{"compound": "thermal atomic layer deposition of Ru on Ru(10-15) from Ru(dmbd)(CO)3 and H2O, with the metal precursor dosed first", "system": "doses: 10 Pa for 2 s then 100 Pa for 10 s, with 5 s purges, dmbd: 2,3-dimethylbutadiene", "method": "a mean-field microkinetic model on RPBE//rev-vdW-DF2 (worse than guessing on published processes)", "remark": "this model missed its lab check; every site acts as a step edge in the model; the precursor already loosens a ligand as it lands; the model has no sink for the precursor's carbon, so any that stays limits growth", "lower limit of the ALD temperature window (scanned from 50 to 400 °C) [°C]": 300}
{"compound": "thermally activated atomic layer deposition of Ni2Al3 on the Al termination of Ni2Al3(10-11) by alternating exposure to Ni(N,N,N',N'-tetramethylethylenediamine)Cl2 and then Al(C2H5)3", "system": "doses: 10 Pa for 2 s then 100 Pa for 10 s, with 5 s purges, tmeda: tetramethylethylenediamine", "method": "a mean-field microkinetic model on RPBE//rev-vdW-DF2 (worse than guessing on published processes)", "remark": "this model missed its lab check; the window may not be saturated; the precursor already loosens a ligand as it lands; the model has no sink for the precursor's carbon, so any that stays limits growth; the precursor may be bound too weakly, as this method favours another spin; saturation is unsure, as dense layers rebuild the surface; a dose's limit may be the assumed depth at some temperatures", "lower limit of the ALD temperature window (scanned from 50 to 400 °C) [°C]": 200}
{"compound": "thermal Ir ALD (Ir(C2H4)2(acac) + N2H4) on Ir(211)", "system": "doses: 10 Pa for 2 s then 100 Pa for 10 s, with 5 s purges, acac: acetylacetonate", "method": "a mean-field microkinetic model on rev-vdW-DF2 (worse than guessing on published processes)", "remark": "this model missed its lab check; every site acts as a step edge in the model; the model has no sink for the precursor's carbon, so any that stays limits growth; the precursor may go on decomposing, so the real window may end far lower; the film may be impure", "lower limit of the ALD temperature window (scanned from 50 to 400 °C) [°C]": 325}